DFT results

Crystal & Space group & Case & Method & Remark & Result \\
\hline
B3 magnesium telluride & - & +1% biaxial strain in the (110) plane, other dimensions held & PET-MAD-S 1.6 (machine-learned potential) & - & E$_{strain}$ 1.696 meV atom⁻¹; mean in-plane normal stress in the tension-positive convention 0.774 GPa \\
SnHf$_2$S$_5$Se & P3m1 & -3% biaxial strain in the (0001) plane & rev-vdW-DF2 & - & E$_{strain}$ 21.96 meV atom⁻¹; mean in-plane normal stress in the tension-positive convention -5.269 GPa \\
GaNiSc & P$\bar{6}$2m & -3% uniaxial strain along [1-100] & PET-OMat-S (machine-learned potential) & - & E$_{strain}$ 4.818 meV atom⁻¹; uniaxial stress (+ tensile, − compressive) -3.162 GPa \\
TaLa$_2$MgO$_6$ & R$\bar{3}$ & -1% biaxial strain in the (11-20) plane & PET-MAD-S 1.6 (machine-learned potential) & - & E$_{strain}$ 2.011 meV atom⁻¹; mean in-plane normal stress in the tension-positive convention -2.619 GPa \\
YLiCs$_2$I$_6$ & Fm$\bar{3}$m & +2% uniaxial strain along [110], other dimensions held & PBEsol & - & E$_{strain}$ 1.252 meV atom⁻¹; uniaxial stress (+ tensile, − compressive) 0.498 GPa \\
Cu$_2$NiTaTi & P4/nmm & -2.4% biaxial strain in the (110) plane & PET-OMat-S (machine-learned potential) & - & E$_{strain}$ 16.80 meV atom⁻¹; mean in-plane normal stress in the tension-positive convention -8.398 GPa \\
IrRhSrGe$_2$ & I$\bar{4}$m2 & +0.5% biaxial strain in the (110) plane & PET-MAD-S 1.6 (machine-learned potential) & - & E$_{strain}$ 0.526 meV atom⁻¹; mean in-plane normal stress in the tension-positive convention 0.910 GPa \\
Mn$_2$GeSe$_4$ & I$\bar{4}$2m & -1.6% uniaxial strain along [001] & MACE-MPA-0 (machine-learned potential) & - & E$_{strain}$ 0.312 meV atom⁻¹; uniaxial stress (+ tensile, − compressive) -0.222 GPa \\
CoGe2 & C2/m & +3% biaxial strain in the (001) plane & SevenNet-0 (machine-learned potential) & - & E$_{strain}$ 7.467 meV atom⁻¹; mean in-plane normal stress in the tension-positive convention 2.709 GPa \\
Al$_3$Co$_2$Cu & I4/mmm & +2.25% shear strain between [100] and [001] & PET-OMAD-S (machine-learned potential) & - & E$_{strain}$ 2.356 meV atom⁻¹; shear component of the stress tensor 2.853 GPa \\
Pb$_4$SSe$_2$Te & F222 & -1.5% biaxial strain in the (110) plane & PET-OMAD-S (machine-learned potential) & - & E$_{strain}$ 3.577 meV atom⁻¹; mean in-plane normal stress in the tension-positive convention -1.338 GPa \\
Sn$_2$Cu$_2$Y & P4/nmm & -2% biaxial strain in the (001) plane & PBEsol & doubtful & E$_{strain}$ 6.120 meV atom⁻¹ \\
InPt$_6$Co & P4/mmm & +1% biaxial strain in the (001) plane, other dimensions held & MACE-MPA-0 (machine-learned potential) & not the ground state & E$_{strain}$ 4.251 meV atom⁻¹; mean in-plane normal stress in the tension-positive convention 4.232 GPa \\
Ti3Co2Si3 & Cmcm & -2.4% uniaxial strain along [010] & PET-OMat-S (machine-learned potential) & - & E$_{strain}$ 4.569 meV atom⁻¹; uniaxial stress (+ tensile, − compressive) -4.508 GPa \\
cubic double perovskite strontium aluminum niobate & - & +1.5% biaxial strain in the (001) plane & r²SCAN & - & E$_{strain}$ 5.508 meV atom⁻¹; mean in-plane normal stress in the tension-positive convention 4.846 GPa \\
Cu$_2$EuBaSe$_2$F$_2$ & P4mm & +1% biaxial strain in the (001) plane & PET-OMat-S (machine-learned potential) & - & E$_{strain}$ 1.065 meV atom⁻¹; mean in-plane normal stress in the tension-positive convention 0.826 GPa \\
ZnCdSSe & P6$_3$mc & -1% biaxial strain in the (10-10) plane & PBEsol & - & E$_{strain}$ 1.575 meV atom⁻¹; mean in-plane normal stress in the tension-positive convention -0.988 GPa \\
Zn$_2$CuAu & Pmmn & -2.4% biaxial strain in the (001) plane & PET-OMat-S (machine-learned potential) & - & E$_{strain}$ 5.880 meV atom⁻¹; mean in-plane normal stress in the tension-positive convention -2.793 GPa \\
Cu$_4$BaAs$_2$ & R$\bar{3}$m & -1.6% biaxial strain in the (0001) plane & PET-OMat-S (machine-learned potential) & - & E$_{strain}$ 5.341 meV atom⁻¹; mean in-plane normal stress in the tension-positive convention -2.856 GPa \\
β-zirconium monosilicide & - & +1.5% uniaxial strain along [100] & PET-OMAD-S (machine-learned potential) & - & E$_{strain}$ 1.761 meV atom⁻¹; uniaxial stress (+ tensile, − compressive) 2.184 GPa \\
WMo$_3$Te$_8$ & Imm2 & -1.6% uniaxial strain along [100] & LDA & - & E$_{strain}$ 2.723 meV atom⁻¹; uniaxial stress (+ tensile, − compressive) -2.267 GPa \\
C$_{10}$HgMn$_2$O$_{10}$ & P$\bar{1}$ & +4.5% biaxial strain in the (010) plane, other dimensions held & rVV10 & - & E$_{strain}$ 4.276 meV atom⁻¹; mean in-plane normal stress in the tension-positive convention 0.786 GPa \\
Ni$_4$Mo$_5$ & I4/mmm & +2% uniaxial strain along [110] & PET-OMat-S (machine-learned potential) & - & E$_{strain}$ 2.045 meV atom⁻¹; uniaxial stress (+ tensile, − compressive) 2.459 GPa \\
Ba2MgS2Br2 & I4/mmm & +1.2% biaxial strain in the (001) plane & SevenNet-0 (machine-learned potential) & - & E$_{strain}$ 1.925 meV atom⁻¹; mean in-plane normal stress in the tension-positive convention 0.821 GPa \\
Au5Al & P4/mmm & -0.8% biaxial strain in the (001) plane & EAM (force field) & doubtful: it relaxed to a cell whose proportions differ from the given one's by over 8% & E$_{strain}$ 0.293 meV atom⁻¹; mean in-plane normal stress in the tension-positive convention -0.300 GPa \\
TaNb3AsP3 & Cm & -4.5% biaxial strain in the (001) plane, other dimensions held & PET-MAD-S 1.6 (machine-learned potential) & - & E$_{strain}$ 86.92 meV atom⁻¹; mean in-plane normal stress in the tension-positive convention -21.15 GPa \\
ScY$_2$LaP$_4$ & Imma & -2.25% biaxial strain in the (001) plane, other dimensions held & r²SCAN & - & E$_{strain}$ 15.95 meV atom⁻¹; mean in-plane normal stress in the tension-positive convention -5.114 GPa \\
B20 cobalt monogermanide & P2$_1$3 & -2.4% biaxial strain in the (001) plane & PBEsol & - & E$_{strain}$ 14.16 meV atom⁻¹; mean in-plane normal stress in the tension-positive convention -7.990 GPa \\
AlGa$_4$AsP$_4$ & Imm2 & +2.25% shear strain between [100] and [010] & GFN1-xTB (tight binding) & - & E$_{strain}$ 0.921 meV atom⁻¹; shear component of the stress tensor 0.584 GPa \\
TlK$_2$PO$_4$ & Imm2 & +1.5% biaxial strain in the (001) plane & MACE-MPA-0 (machine-learned potential) & - & E$_{strain}$ 1.673 meV atom⁻¹; mean in-plane normal stress in the tension-positive convention 0.946 GPa \\
C2H4O2SSe & Pc & -3% uniaxial strain along [010] & rVV10 & - & E$_{strain}$ 0.733 meV atom⁻¹; uniaxial stress (+ tensile, − compressive) -0.650 GPa \\
Pd$_2$TiZr & P4/mmm & -0.5% biaxial strain in the (001) plane & SevenNet-0 (machine-learned potential) & - & E$_{strain}$ 0.102 meV atom⁻¹; mean in-plane normal stress in the tension-positive convention -0.179 GPa \\